Computed values

## wurtzite GaN (space group P63mc), Be on Ga's site next to Ca on Ga's site, charge -1, spin 1/2, about C1 symmetry, nucleus: Ga with 4 N at 1.94 to 1.96 Å, 3.25 Å from the atom with the most spin
HSE06 results
remark: the isotropic part lacks core polarization
isotropic ⁶⁹Ga hyperfine coupling a: -12.2 MHz
axial ⁶⁹Ga hyperfine coupling b (A∥ = a + 2b): 0.68 MHz